Simulation summary

r2SCAN+rVV10 gives LiAcSb2 in P4/nmm, tetragonal an average volume per atom of 28.4 Å3/atom. r2SCAN gives LaOs2Ge2 in I4/mmm, tetragonal an average volume per atom of 18.9 Å3/atom. r2SCAN predicts that Hf3CN2 in P-3m1 has an average volume per atom of 11.9 Å3/atom. r2SCAN predicts that LiBeB in Pnma, orthorhombic has an average volume per atom of 10.6 Å3/atom.